Simulation summary

Within LAK on r2SCAN+rVV10 geometries, 2H-MoTe$_{2}$ (space group P63/mmc) with S replacing 2.08% of the Te atoms (5.4×10²⁰ cm⁻³) (bulk layered crystal, periodic array of neutral dopants, at the undoped r2SCAN+rVV10 lattice, no spin-orbit coupling) (remark: not checked against measurements) is found to have an E$_{c}$(K) − E$_{CBM}$ in the undoped host of 0.172 eV, a Δ(E_K − E$_{CBM}$) of the conduction valley at K on doping of -0.030 eV, a depth of the valence valley at K below the valence band edge in the undoped host of 0.025 eV and a doped-minus-undoped depth of the valence valley at K below the valence band edge of 0.034 eV.

Within r2SCAN on r2SCAN+rVV10 geometries, 2H-MoS$_{2}$ (space group P63/mmc) with Hf replacing 4.17% of the Mo atoms (7.7×10²⁰ cm⁻³) (bulk layered crystal, periodic array of neutral dopants, at the undoped r2SCAN+rVV10 lattice, no spin-orbit coupling) (remark: not checked against measurements; its carriers just fill a band of the ordered array, and might be free in a random alloy) is found to have an E$_{c}$(K) − E$_{CBM}$ in the undoped host of 0.064 eV and a Δ(E_K − E$_{CBM}$) of the conduction valley at K on doping of 0.021 eV.